Formula & Space group & Case & Functional & Remark & Result \\
\hline
hydroxylated α-Al2O3(0001), with 15.3 bridging OH per nm² & - & band of the Al-O stretch of OH bonded to two Al and Ru (one mode per cell) at the reacting site after the step O-H* + RuCp2 → O-Ru(C5H5)* + CpH, 1.4 nm² cell & PBEsol & not checked against measurements; the product may have lower forms; less sure, as it couples to atoms that were held; rough, from few k-points & in-plane IR intensity per cell (x + y) 180 km/mol \\
α-gallium nitride & - & gold interstitial defect (Au$_{\mathrm{i}}$), charge 0, spin 1/2, about C1 symmetry, nucleus: Ga with 2 N at 1.90 to 1.91 Å, 1 Au at 2.29 Å and 3 Ga at 2.50 to 2.72 Å, part of the defect and with the most spin & r2SCAN on HSE06 geometries & the isotropic part lacks core polarization; in a test radical the isotropic part was over 25% off the all-electron value & isotropic hyperfine parameter a(⁶⁹Ga) 2879 MHz; anisotropic part (A∥ − a$_{iso}$)/2 of the ⁶⁹Ga hyperfine interaction 90.6 MHz \\
hexagonal lanthanum oxide & P$\bar{3}$m1 & fluorine–zirconium complex (FO–ZrLa), charge-state-specific ground-state geometry & r2SCAN & not checked against measurements & ε(2+/+) − E$_v$ 3.86 eV; rate of change with pressure of E$_T$ − E$_V$ for the (+2/+1) level 2 meV/GPa; pressure derivative of the (+2/+1) level depth below the conduction-band minimum 0 meV/GPa \\
clean (100) surface of TiN & - & surface Ti atom (bonded to 5 N, and to N of the adsorbate; level with the adsorbate-free surface's top heavy atom; one of 2 alike) beside the adsorbed product of the step N2H4 → NHNH2* + H* (N2H4 dissociates at a bond to H), surface concentration Γ = 0.86 nm⁻² & r2SCAN ΔSCF on r2SCAN+rVV10 geometries & its lab check passed, but had no case like this; the program warned about the relaxation's electronic state; the product may have lower forms & Ti 2p3/2 binding energy shift relative to the substrate peak 0.27 eV; initial-state contribution to the Ti 2p3/2 core-level shift relative to the substrate peak 0.37 eV; final-state contribution to the Ti 2p3/2 core-level shift relative to the substrate peak -0.10 eV \\
intermediate in the gas-phase formation of ReClF$_5$ and Al(CH$_3$)$_2$F from ReF$_6$ and Al(CH$_3$)$_2$Cl via ligand exchange & - & doublet, with both the old and the new bonds & PW6B95-D3(BJ)//ωB97X-D3(BJ) & not checked against measurements; strong spin-orbit coupling is left out & enthalpy at 298 K with respect to the infinitely separated reactants -34.7 kJ mol⁻¹ \\
gallium antimonide-I & - & silver interstitial defect (Ag$_{\mathrm{i}}$) & r2SCAN+rVV10 & - & QTAIM charge of the Ag atom with the defect in the +1 charge state 0.11 e \\
W$_{48}$B$_{12}$N$_{40}$ (amorphous) & - & generated by melt quenching & PBEsol & some light atoms bonded to each other; not fully relaxed; a learned potential made the glass & typical nearest-neighbour B–B separation 2.32 Å; typical B–N distance (closest N to each B) 2.75 Å; typical B–W distance (closest W to each B) 2.25 Å; typical nearest-neighbour N–N separation 2.58 Å; typical N–W distance (closest W to each N) 1.99 Å; typical nearest-neighbour W–W separation 2.69 Å \\
short-circuited capacitor of orthorhombic Pca2_1 Hf$_{0.5}$Zr$_{0.5}$O$_2$(001) with HfN(001) electrodes & - & single-domain ordered-alloy slab with 8 cation planes, rock-salt-structured HfN strained to match it, abrupt contacts, P = 0 for cubic fluorite & r2SCAN+rVV10 & not checked against measurements; the film became distorted at an interface & electric field across the film thickness (negative when opposing the polarisation) -5.5 MV/cm \\
indium phosphide & F$\bar{4}$3m & recoiling P atom, primary knock-on atom with 4 bonds to In, initial velocity along [0.75 0.4 1], 54° from head-on with a bonded neighbor, aimed 1.4 Å wide of the P atom 3.9 Å ahead, 144-atom system at 0 K & r2SCAN molecular dynamics & not checked against measurements; may be off, as a trajectory didn't conserve energy well; may depend on what counts as a vacant site & TDE for Frenkel pair production (PKA or any other atom) 13.7 eV \\
zinc-blende gallium arsenide & F$\bar{4}$3m & gallium–silicon complex (GaAs–SiAs), charge 0, spin 1/2, about C1 symmetry, nucleus: Ga with 3 Ga at 2.39 to 2.52 Å, part of the defect and with the most spin & PBEsol on HSE06 geometries & sensitive to the k-mesh; rough, as it's sensitive to the k-mesh; the isotropic part lacks core polarization & isotropic hyperfine parameter a(⁶⁹Ga) -25.1 MHz; anisotropic part (A∥ − a$_{iso}$)/2 of the ⁶⁹Ga hyperfine interaction 55.9 MHz \\
Cu & Fm-3m & ordered alloy with Sc on 1 of 16 Cu sites, neutral Cu15Sc cell of symmetry Im-3m, in tension along [110], other stresses relaxed & r2SCAN & - & transverse strain ε_[001] under an applied tensile strain of 1% -0.9 %; transverse strain ε_[001] under an applied tensile strain of 2.5% -2.2 %; transverse strain ε_[001] under an applied tensile strain of 3.8% -3.4 %; transverse strain ε_[001] under an applied tensile strain of 4.4% -4.1 %; transverse strain ε_[001] under an applied tensile strain of 5% -4.7 %; transverse strain ε_[001] under an applied tensile strain of 6.2% -6.1 % \\
N_O defect near the interface between amorphous Al$_2$O$_3$ and the amorphous InGa$_3$Zn$_2$O$_8$ beneath it & - & d$_{int}$ = 2.5 Å (in a-InGa$_3$Zn$_2$O$_8$, from interface #1) & HSE06 & one site in one model; a metastable level; the glass itself may hold the carrier; includes a wider rearrangement of the stack; this method missed its lab check & thermodynamic charge-state transition energy (+1/0) measured from the valence band top of amorphous InGa$_3$Zn$_2$O$_8$ 2.01 eV \\